Simulation summary

Task: estimate the DFT (r2SCAN) result for PdIrCaSi2 (space group I-4m2, no. 119).
Answer: product of resistivity and electron mean free path along the least favourable axis 17.3 ×10⁻¹⁶ Ω m²

Task: estimate the r²SCAN+rVV10 result for TcAg3Cl8 (space group C222, no. 21).
Answer: Ag 4d orbital occupancy per atom 9.8, silver 4d band centre (filled states only, Fermi level at zero) -2.56 eV, Tc 4d orbital occupancy per atom 5.1, technetium 4d band centre (filled states only, Fermi level at zero) -3.67 eV, Cl 3p orbital occupancy per atom 5.4 and chlorine 3p band centre (filled states only, Fermi level at zero) -3.10 eV